DFT results

PBEsol predicts that orthorhombic GaLa2Si3 [No. 25] has an electrical resistivity at 300 K of 35.1 uOhm cm.
LDA predicts that cubic ordered Mg0.5Cd0.5Pd [No. 225] (at the lattice parameters of MgPd2Cu) has an electronic density of states near the Fermi level (within about 0.2 eV) of 0.368 states/eV per atom and a ⟨vF⟩ of 8.127 10⁵ m/s.
PBEsol gives rhombohedral GaCuMgSr [No. 160] an electronic density of states near the Fermi level (within about 0.2 eV) of 0.634 states/eV per atom, a shear modulus (VRH average) of 21.23 GPa, a polycrystalline Young's modulus (Hill) of 53.91 GPa, an elastic stiffness constant C11 of 99.12 GPa, an elastic stiffness constant C12 of 26.73 GPa and an elastic stiffness constant C13 of 22.10 GPa.
MACE-MPA-0 (machine-learned potential) predicts that tetragonal Zn2IrY3 [No. 123] has a B0 of 75 GPa.